{"compound": "Pt2Si3C3Sn2", "space_group": "P3m1, No. 156", "method": "r2SCAN", "density of states within about 0.4 eV of the Fermi level [states/eV per atom]": 0.238}
{"compound": "GeSi2N4", "space_group": "I41/amd", "system": "C substituting for N, 1 in 16", "method": "r2SCAN", "lattice constant a [Å]": 5.592, "lattice constant c [Å]": 7.935, "mean distance from the doped site to its 4 nearest neighbours [Å]": 1.917, "change in volume per atom [%]": 1.117}
{"compound": "α-Ti", "system": "(0001)-oriented surface, 9.2 Å slab", "experiment": "work function = 4.45 eV (hcp, (0001) face)", "method": "PBE", "work function [eV]": 4.48}
{"compound": "L12 PtAu3", "space_group": "Pm-3m, No. 221", "system": "(111)-oriented surface, 9.3 Å slab", "method": "LDA", "remark": "doubtful: it includes the strain energy of another functional's geometry", "surface energy [J/m2]": 1.43}
{"compound": "Ti3Sb", "space_group": "Pm-3n, No. 223", "system": "Bi replacing Sb, site fraction 1/8", "method": "PBEsol", "remark": "doubtful: it includes the strain energy of another functional's geometry", "substitution energy [eV]": 1.04}
{"compound": "ordered Sc0.5In0.5N", "space_group": "R-3m, No. 166", "system": "Zr replacing Sc, biaxial ε∥ = +1.2% in (0001) ({111} in cubic indices), 14.3% Zr", "method": "PBEsol", "lattice constant a [Å]": 3.291, "lattice constant c [Å]": 15.59, "mean distance from the doped site to its 6 nearest neighbours [Å]": 2.247, "change in volume per atom [%]": 0.807}
{"compound": "Li2ScInO4", "space_group": "I-4m2, No. 119", "method": "PBEsol", "lattice constant a [Å]": 4.244, "lattice constant c [Å]": 9.300}
{"compound": "LiLaTiO4", "space_group": "P4/nmm", "system": "(100) surface, 9.4 Å film", "method": "r2SCAN", "electron affinity [eV]": 2.44}
{"compound": "AlMo3C2N2", "space_group": "P-3m1, No. 164", "method": "LAK", "density of states within about 0.4 eV of the Fermi level [states/eV per atom]": 0.199}
{"compound": "corundum-type Lu2S3", "experiment": "a = 6.722, c = 18.16 Å (ε, Al2O3 structure), density = 6.26 g/cm³ (corundum)", "method": "r2SCAN", "lattice constant a [Å]": 6.715, "lattice constant c [Å]": 18.19, "density [g/cm³]": 6.255, "mean distance to the nearest neighbour [Å]": 2.647, "mean distance from S to its 4 nearest neighbours [Å]": 2.685}
{"compound": "BiSb3Te6", "system": "atomically thin sheet", "method": "PBE", "ionization energy [eV]": 5.02}
{"compound": "TiTaAl2", "space_group": "C2/m, No. 12", "system": "neutral Al vacancy defect (next to 4 Al, 5 Ta and 3 Ti), supercell of 36 atoms", "method": "r2SCAN", "mean outward shift of the defect site's first shell of neighbours [Å]": -0.015, "largest shift of a host atom [Å]": 0.067}
{"compound": "Y3LuN4", "space_group": "Pm-3m, No. 221", "method": "PET-MAD-S 1.6 (machine-learned potential)", "shear modulus (Hill average) [GPa]": 127.2, "Young's modulus (Hill average) [GPa]": 298.2, "highest zone-centre vibration of the computed cell [cm⁻¹]": 446.8, "energy of mixing from YN and LuN in the Fm-3m structure [meV/atom]": 15.50, "Poisson's ratio (Hill average)": 0.172, "longitudinal speed of sound in a polycrystal [km/s]": 6.690}
{"compound": "YNbSi4", "space_group": "Amm2, No. 38", "system": "neutral interstitial C atom, supercell of 30 atoms", "method": "PBEsol", "largest shift of a host atom [Å]": 0.233}
{"compound": "SnSiO4", "space_group": "I41/amd", "system": "(110) surface, 9.3 Å film", "method": "HSE06@PBE", "computed band gap [eV]": 3.40}
{"compound": "PdAl2", "space_group": "Fm-3m", "method": "r2SCAN", "formation energy [eV/atom]": -0.64}
{"compound": "CuPt-type GaAs0.5Sb0.5", "system": "Te replacing Sb, site fraction 1/7", "method": "PBEsol", "lattice constant a [Å]": 4.200, "mean distance from the doped site to its 4 nearest neighbours [Å]": 2.712, "change in volume per atom [%]": 1.248}
{"compound": "SrFe2As2", "space_group": "I4/mmm, No. 139", "method": "r2SCAN+rVV10", "remark": "doubtful", "density of states within about 0.4 eV of the Fermi level [states/eV per atom]": 0.681}
{"compound": "W2MoSi6", "space_group": "C222, No. 21", "system": "(001)-oriented surface, 13.2 Å slab", "method": "PBEsol", "surface energy [J/m2]": 2.27}
{"compound": "Pt3CoGe2Si2", "space_group": "Pm", "method": "PBE", "lattice constant a [Å]": 5.546, "lattice constant b [Å]": 3.602, "lattice constant c [Å]": 6.064, "density [g/cm³]": 11.59, "mean distance to the nearest neighbour [Å]": 2.406, "mean distance from Co to its 10 nearest neighbours [Å]": 2.618}
{"compound": "VS2", "space_group": "P63/mmc, No. 194", "system": "atomically thin sheet, number of layers: 1", "method": "PBE+D3(BJ)", "mean distance to the nearest neighbour [Å]": 2.349, "height between the outermost atoms [Å]": 2.988, "lattice constant a [Å]": 3.141}
{"compound": "TiP", "space_group": "P63/mmc", "system": "(11-20) surface, 5.2 Å film", "method": "LDA", "work function [eV]": 4.61}
{"compound": "Ge4STe3", "space_group": "Pm", "system": "neutral Ge vacancy (next to 1 S and 5 Te), 32-atom cell", "method": "r2SCAN", "mean outward shift of the defect site's first shell of neighbours [Å]": 0.023, "largest shift of a host atom [Å]": 0.269}
{"compound": "roquesite (CuInS2)", "system": "(110)-oriented surface, 9.9 Å slab", "experiment": "CuInS2 (chalcopyrite, I-42d): electron affinity = 4.04 eV", "method": "PBE", "electron affinity [eV]": 4.51}